DFT results

DD-PBE0 gives H_O in low-density a-InGaZnO<sub>4</sub> (4.75 g/cm³) (remark: a learned potential made the glass; not checked against measurements; some of its traps are shallow in r2SCAN, and may ionise in a larger cell) a std. dev. of the charge-state transition level ε(+1/-1) over sites of 0.28 eV and a σ of ε(+1/-1) over sites, after any downhill hop at each charge of 0.26 eV.